Calculated properties

Compound; Symmetry; Case; Functional; Remark; Density of states within about 0.4 eV of the Fermi level [states/eV per atom]
NiPo; P63/mmc, hexagonal; Zn incorporated on the Ni sublattice, on 1 of 16 sublattice sites; r2SCAN+rVV10; -; 0.607
Zr5CSb3; P63/mcm, hexagonal; neutral Zr vacancy (17-fold site), cell size N_atoms = 36; DFT (r2SCAN); -; 0.455
AgTeF6; P-31c, trigonal; Se incorporated on the Te sublattice, on 1 of 4 sublattice sites; DFT (PBEsol); -; 0.194
NiAs-type SnCu; P63/mmc; Al substituting for Sn, 1 in 16; r2SCAN+SOC; -; 0.277
Cu2GeS3; Imm2, orthorhombic; -; DFT (LDA); -; 0.137
Y6GaBi2; P31m; -; r2SCAN+SOC; -; 1.244
AgCu5P; P4/mmm, tetragonal; neutral Cu on the P site, cell size N_atoms = 28; GAM; -; 0.308
Zr4NbCN4; R-3m, rhombohedral; neutral C on the N site (next to 6 Zr), cell size N_atoms = 30; hybrid DFT (HSE06); -; 0.254
NbMo3; Fm-3m, cubic; Mn incorporated on the Mo sublattice (next to 8 Mo), with 16.7% manganese; vdW-DF-cx; doubtful: the average over energy may be far from the value at the Fermi level itself, and can even change the other way; 0.725
PtAg3Cu4; Pmm2; Pd substituting for Cu (site 1 of 4), 12.5% Pd; DFT (PBEsol); -; 0.338
Cu2HfAs2; P-3m1, trigonal; Si incorporated on the As sublattice, on 1 of 18 sublattice sites; r2SCAN+SOC; -; 0.149
BaIr2PdGa4; R-3m; neutral Ga vacancy (10-fold site), 32-atom cell; DFT (LDA); -; 0.414